DFT results

PBE gives tetragonal Pd2Pt3 [I4/mmm] (keeping the Pd2Ni3 lattice) an average nearest-neighbor distance of 2.585 Å and a ⟨d_NN⟩ (Pt site, 12-fold coordination) of 2.636 Å.
PBE predicts that orthorhombic W2IrNi [Pmmm] (keeping the W2CoNi lattice) has an average nearest-neighbor distance of 2.623 Å and a ⟨d_NN⟩ (Ir site, 12-fold coordination) of 2.670 Å.
r²SCAN gives cubic MgCdIn4S8 [F-43m] (keeping the MgCdIn4Se8 lattice) an average nearest-neighbor distance of 2.689 Å and a ⟨d_NN⟩ (S site, 4-fold coordination) of 2.718 Å.
PBE predicts that PbFCl-type barium hydride bromide (keeping the BaFBr lattice) has an average nearest-neighbor distance of 2.936 Å and a ⟨d_NN⟩ (H site, 4-fold coordination) of 2.701 Å.
r²SCAN+rVV10 gives monoclinic ordered GeS0.25Te0.75 [Pm] (biaxially strained by +4.5% in the (010) plane, cell otherwise fixed) an average nearest-neighbor distance of 2.658 Å, a shortest S nearest-neighbour distance of 2.406 Å and a d_max from S to its first coordination shell of 2.544 Å.
PBE gives Hf3Zr2N5 [C2/m] (+4.5% biaxial strain in the (001) plane, other dimensions held) an average nearest-neighbor distance of 2.280 Å, a shortest Hf nearest-neighbour distance of 2.256 Å and a d_max from Hf to its first coordination shell of 2.380 Å.
PBEsol gives orthorhombic TiSi2O6 [C222] (keeping the GeSi2O6 lattice) an average nearest-neighbor distance of 1.620 Å.
PBE gives Rb2P3 [Fmmm] (on the lattice of Rb2As3) an average nearest-neighbor distance of 2.780 Å and a ⟨d_NN⟩ (P site, 2-fold coordination) of 2.187 Å.
PBEsol predicts that CaCu5-type lanthanum pentanickel [P6/mmm] (biaxially strained by +1.6% in the (0001) plane, cell otherwise fixed) has an average nearest-neighbor distance of 2.509 Å, a shortest Ni nearest-neighbour distance of 2.434 Å and a d_max from Ni to its first coordination shell of 2.498 Å.
r²SCAN predicts that tetragonal LaBiAl2O6 [I-42m] (uniaxial strain ∥ [001]: -1.5%, transverse dimensions constant) has an average nearest-neighbor distance of 2.006 Å, a shortest La nearest-neighbour distance of 2.501 Å and a d_max from La to its first coordination shell of 2.830 Å.
rev-vdW-DF2 predicts that monoclinic PbMgSSe [Pm] (under 4 GPa pressure) (remark: doubtful) has an average nearest-neighbor distance of 2.752 Å and a d_max from Mg to its first coordination shell of 3.038 Å.
PBEsol predicts that trigonal LaAl2Ge2 [P-3m1] (biaxially strained by +1.5% in the (0001) plane, cell otherwise fixed) has an average nearest-neighbor distance of 2.686 Å, a shortest Al nearest-neighbour distance of 2.576 Å and a d_max from Al to its first coordination shell of 2.583 Å.
PBEsol predicts that monoclinic Ni3Cu3Sn2 [Pm] (uniaxial strain ∥ [001]: +1.5%, transverse dimensions constant) has an average nearest-neighbor distance of 2.550 Å, a shortest Ni nearest-neighbour distance of 2.541 Å and a d_max from Ni to its first coordination shell of 2.849 Å.
rev-vdW-DF2 predicts that trigonal PtSnNb2Se8 [P3m1] (keeping the PtSnV2Se8 lattice) has an average nearest-neighbor distance of 2.616 Å and a ⟨d_NN⟩ (Nb site, 6-fold coordination) of 2.637 Å.
rev-vdW-DF2 predicts that tetragonal SnCd3Se2Te2 [P4mm] (biaxially strained by +3% in the (001) plane, cell otherwise fixed) has an average nearest-neighbor distance of 2.881 Å, a shortest Se nearest-neighbour distance of 2.815 Å and a d_max from Se to its first coordination shell of 3.079 Å.
LDA gives hexagonal Ti2Nb3N5 [P-6m2] (biaxially strained by +1.6% in the (0001) plane, cell otherwise fixed) an average nearest-neighbor distance of 2.182 Å, a shortest Ti nearest-neighbour distance of 2.148 Å and a d_max from Ti to its first coordination shell of 2.186 Å.
LDA gives a sheet of CoC2N2S2 (+3% biaxial strain in its plane) an average nearest-neighbor distance of 1.405 Å, a vertical distance between the top and bottom atoms of 2.698 Å, a shortest N nearest-neighbour distance of 1.178 Å and a d_max from N to its first coordination shell of 1.178 Å.
r²SCAN predicts that cubic indium monoantimonide (InSb) [F-43m] (keeping the GaSb lattice) has an average nearest-neighbor distance of 2.656 Å and a ⟨d_NN⟩ (In site, 4-fold coordination) of 2.656 Å.
PBEsol gives monoclinic MgReS4 [P2/m] (keeping the MnReS4 lattice) an average nearest-neighbor distance of 2.177 Å and a ⟨d_NN⟩ (Mg site, 6-fold coordination) of 2.373 Å.
PBEsol gives an atomically thin sheet of ReNbS2Te2 (+2.4% in-plane biaxial strain) an average nearest-neighbor distance of 2.513 Å, a vertical distance between the top and bottom atoms of 3.384 Å, a shortest S nearest-neighbour distance of 2.410 Å and a d_max from S to its first coordination shell of 2.477 Å.
PBEsol gives monoclinic Ba2SrTi3O9 [Cm] (biaxially strained by +2.25% in the (001) plane, cell otherwise fixed) an average nearest-neighbor distance of 2.052 Å, a shortest Ba nearest-neighbour distance of 2.761 Å and a d_max from Ba to its first coordination shell of 2.989 Å.
r²SCAN predicts that an atomically thin sheet of germanium monophosphide (GeP) (+1% in-plane biaxial strain) has an average nearest-neighbor distance of 2.347 Å, a vertical distance between the top and bottom atoms of 4.854 Å, a shortest P nearest-neighbour distance of 2.337 Å and a d_max from P to its first coordination shell of 2.381 Å.
r²SCAN+D3(BJ) gives monoclinic WMo3SeTe7 [Pm] (biaxially strained by +2.4% in the (001) plane, cell otherwise fixed) an average nearest-neighbor distance of 2.722 Å, a shortest Te nearest-neighbour distance of 2.702 Å and a d_max from Te to its first coordination shell of 2.857 Å.
PBE gives tetragonal MnFeCo [I4mm] (under +1.12% shear between [100] and [001]) (remark: doubtful) an average nearest-neighbor distance of 2.457 Å, a shortest Fe nearest-neighbour distance of 2.464 Å and a d_max from Fe to its first coordination shell of 2.519 Å.
PBEsol gives cubic NaHg2 [Fd-3m] (keeping the NaAg2 lattice) an average nearest-neighbor distance of 2.934 Å and a ⟨d_NN⟩ (Hg site, 6-fold coordination) of 2.775 Å.
PBEsol gives trigonal ZrWTi2N4 [P-3m1] (under +2.25% shear between [1-100] and [11-20]) an average nearest-neighbor distance of 2.149 Å, a shortest W nearest-neighbour distance of 2.191 Å and a d_max from W to its first coordination shell of 2.195 Å.
PBEsol predicts that tetragonal HfSi5N8 [I-4] (keeping the GeSi5N8 lattice) has an average nearest-neighbor distance of 1.728 Å and a ⟨d_NN⟩ (Hf site, 4-fold coordination) of 1.947 Å.
PBEsol gives Al6P5As [P-4m2] (on the lattice of Ga6P5As) an average nearest-neighbor distance of 2.364 Å and a ⟨d_NN⟩ (Al site, 4-fold coordination) of 2.369 Å.
PBE gives alpha-NaS [P-62m] (-3% uniaxial strain along [1-100], other dimensions held) an average nearest-neighbor distance of 2.507 Å, a shortest Na nearest-neighbour distance of 2.819 Å and a d_max from Na to its first coordination shell of 2.939 Å.
PBEsol gives monoclinic AuZn4Al5 [Cm] (keeping the AuCu4Al5 lattice) an average nearest-neighbor distance of 2.465 Å and a mean radius of the first coordination shell around the zinc site of 2.605 Å.
PBEsol predicts that trigonal SiAl2 [P-3m1] (keeping the GaAl2 lattice) has an average nearest-neighbor distance of 2.826 Å and a ⟨d_NN⟩ (Si site, 12-fold coordination) of 2.837 Å.
PBE gives an atomically thin sheet of CrMoO6 (remark: doubtful) an average nearest-neighbor distance of 1.706 Å, a vertical distance between the top and bottom atoms of 6.090 Å, a lattice parameter a of 3.534 Å, a unit-cell parameter b of 4.099 Å and a ⟨d_NN⟩ (Cr site, 5-fold coordination) of 1.842 Å.